Simulation summary

Formula  Space group  System  Method  Remark  Result
trigonal TiSi₃TaC₅  P3m1, No. 156  N on the C site (site 2 of 5), sublattice concentration 1/20  HLE17  -  N(E) within ~0.4 eV of EF 0.199 states/eV per atom
titanium carbide Ti₂C  -  (100)-oriented film, approximately 10 Å thick, with Ta on the outermost Ti sites  HSE06  -  calculated bandgap 0.00 eV
cubic Sc-Co-Al compound ScCo₄Al  F-43m, No. 216  Cu on the Co site, sublattice concentration 1/16  r2SCAN  doubtful  total spin magnetic moment of the cell 21.99 Bohr magnetons
YAlCO  P63mc  (11-20) surface, 6.9 Å film  HSE06  -  ionization potential (IP) 3.90 eV
tetragonal calcium platinum silicide CaPt₃Si(100) surface  I4mm, No. 107  6.0 Å thin film  r²SCAN+SOC  -  N(E) within ~0.2 eV of EF 0.303 states/eV per atom
ordered Cd₀.₅Hg₀.₅Te  -  (001)-oriented film, slab thickness of about 12 Å, indexed in the ordered cell, Te atoms nearest the surface replaced with Se  optB86b-vdW  -  calculated smallest direct gap 0.608 eV
hexagonal hafnium molybdenum nitride HfMoN₂  P-6m2, No. 187  neutral N monovacancy (next to 3 Hf and 3 Mo), 32-atom cell, μi = μi(pure element)  r2SCAN  -  defect formation enthalpy ΔHf 1.30 eV
monoclinic cesium rubidium silver antimonide CsRbAgSb  P2₁/m, No. 11  neutral Sb monovacancy, 32-atom cell, μi = μi(pure element)  PBEsol+D3(BJ)  doubtful: it includes the strain energy of another functional's geometry  defect formation enthalpy ΔHf 2.88 eV
In2Ga4P3As3  P-4m2  neutral H interstitial, 24-atom cell  PBEsol  doubtful: the moment doesn't fit the electron count, so bands are partly filled on this k-mesh  total spin magnetic moment of the cell 0.842 Bohr magnetons; maximum local spin moment 0.152 Bohr magnetons
tetragonal cesium vanadium fluoride Cs₂VF₄(001) surface  I4/mmm, No. 139  14.6 Å thin film  PBEsol  not the ground state; doubtful: the k-mesh, or the interpolation on it, may be too coarse  maximum local spin moment 2.305 Bohr magnetons
W2Mo  -  (101) film, about 12 Å thick ({310} on the underlying cubic axes), with Ta for the outermost W  HSE06  -  N(E) within ~0.2 eV of EF 0.418 states/eV per atom
trigonal Zr₃S₂Se₄  P3m1, No. 156  Sb on the Se site (site 4 of 4), sublattice concentration 1/16  rVV10  -  substitution energy 2.30 eV